Mg3LaY2Zn6In3 (C2) by r²SCAN -> average bond length from La to its 16 closest atoms 3.449 Å, average bond length from Y to its 16 closest atoms 3.426 Å